Simulation summary

Ba2ZnTaO6 [Fm-3m] by r²SCAN -> EFG V<sub>zz</sub> (Ba) 0.00 ×10²¹ V/m², EFG V<sub>zz</sub> (Zn) 0.00 ×10²¹ V/m², EFG V<sub>zz</sub> (Ta) 0.00 ×10²¹ V/m², EFG V<sub>zz</sub> (O) 4.32 ×10²¹ V/m², O-site field-gradient asymmetry parameter 0.00, O NQCC (absolute value) 2.67 MHz
Ca<sub>2</sub>Cu<sub>3</sub>GaGe<sub>4</sub> [P-4m2] by r²SCAN -> EFG V<sub>zz</sub> (Ca) 1.37 ×10²¹ V/m², Ca-site field-gradient asymmetry parameter 0.42, Ca NQCC (absolute value) 1.35 MHz, highest Ca NQR frequency 0.284 MHz, EFG V<sub>zz</sub> (Ga) -3.17 ×10²¹ V/m², Ga-site field-gradient asymmetry parameter 0.00